First-principles data

Formula & System & Functional & Remark & log10(P in mol/m/s/Pa) for the given cell, dilute-gas regime, 25 °C & log10(P in mol/m/s/Pa) for the given cell, dilute-gas regime, 200 °C & log10(P in mol/m/s/Pa) for the given cell, dilute-gas regime, 400 °C \\
\hline
a-Sc$_{2}$O$_{3}$ & one Ne atom, at one cell's bottleneck, in a ring of 3 Sc and 3 O atoms, centred 1.8 Å from the nearest atom of the undisturbed glass, closest contact Ne to O 2.15 Å & transition-state theory on r2SCAN+rVV10 & not checked against measurements; a learned potential made the glass; uncertain by an order of magnitude or more; a real film may be far more permeable & -62.8 & -44.8 & -35.7 \\
a-GeS$_{2}$ & one N2 molecule, bottleneck of one cell, d(center–nearest atom) = 2.39 Å in the unperturbed host, guest–host d$_{min}$ = 2.88 Å for N···S & transition-state theory on r2SCAN+rVV10 & not checked against measurements; a learned potential made the glass; the top is approximate, as no saddle converged; uncertain by an order of magnitude or more; a real film may be far more permeable & -26.7 & -22.3 & -20.0 \\
amorphous SnO2 & one Kr atom, at one cell's bottleneck, in a ring of 6 Sn and 6 O atoms, centred 1.59 Å from the nearest atom of the undisturbed glass, closest contact Kr to O 2.48 Å & transition-state theory on r2SCAN+rVV10 & not checked against measurements; a learned potential made the glass; bonds of the glass change; a lower path may be missing; uncertain by an order of magnitude or more; a real film may be far more permeable & -120.9 & -81.6 & -61.7 \\